First-principles data

With ωB97X-D3(BJ), we obtain for Sb(N(CH3)2)3(g) + HCOOH(g) → Sb(N(CH3)2)2(HCOO)(g) + HN(CH3)2(g) a new Sb–O bond length in the first product of 2.09 angstrom, a Mayer bond order of the new Sb-O bond in the first product of 0.76, a Sb Hirshfeld charge (first product) of 0.52 e, a H-N bond length in the second product (bond formed by the reaction) of 1.01 angstrom and a Mayer bond order of the new H-N bond in the second product of 0.98.